{"compound": "diffusion of the pair of substitutional P and a vacancy on Cu sites along the Σ5 (310)[001] symmetric tilt grain boundary in θ-CuAl2", "method": "RPBE", "remark": "not checked against measurements", "segregation energy of the defect from the CuAl₂ lattice interior (negative = trapped at the boundary) [eV]": -0.56}